Computed values

Formula, Space group, Case, Functional, Remark, Result
cubic Y2O3, No. 206, "nearest-neighbor Hf_Y–Ca_Y pair, charge -1, spin 1/2, on the Y site with 6 O at a mean 2.28 Å and the Y site with 6 O at a mean 2.28 Å, about C1 symmetry, nucleus: O with 4 Y at 2.21 to 2.28 Å, 4.16 Å from the atom with the most spin", r2SCAN on HSE06 geometries, in a test radical the isotropic part was over 25% off the all-electron value, ¹⁷O isotropic hyperfine coupling constant -16.2 MHz; anisotropic ¹⁷O hyperfine coupling constant b (A∥ = a + 2b) -3.60 MHz
splitting of chemisorbed AlCl2F into adsorbed AlCl2 and a fluorine adatom on Al-terminated NiAl(100), -, -, rev-vdW-DF2, -, Al-F separation at the saddle point for the dissociating bond 3.11 Å; magnitude of the TS imaginary frequency with the slab atoms held fixed 51 cm⁻¹; Bader charge on the adsorbate in the transition state (net) -1.64 e; ZPE(TS) − ZPE(reactant state) -0.02 eV